α-cristobalite SiO2(101) with 4.9 single silanols per nm², reaction O-Sn(tBu)(NMe2)2* + H2O → O-Sn(tBu)(NMe2)(OH)* + HNMe2 (co-reactant's ligand exchange; following O-H* + Sn(tBu)(NMe2)3 → O-Sn(tBu)(NMe2)2* + HNMe2; the grafted Sn is bonded to one O of the surface), 1.63 nm² cell by r2SCAN+rVV10 (remark: so low a frequency is only rough) → lower bound for the imaginary frequency ν‡ at the saddle point 99 1/cm